Computed values

compound & case & functional & remark & internuclear distance r between the attacked silicon and the sulfur of the attacking molecule [Å] \\
\hline
organosilicate glass (SiCOH) with one methyl group to three Si (modelled as Si30C10O55H30) & reaction Si-CH3 + H2S → Si-SH + CH4 of one molecule with one Si-CH3 bond, at one 1.84 Å bond picked for a low transition state, with the attacked Si bonded to 3 O and 1 C, and the leaving C to 3 H and 1 Si at angles of 109°, 111° and 112° to the bond, in the product & r2SCAN+rVV10 & the glass is a bond-switching model & 2.12 \\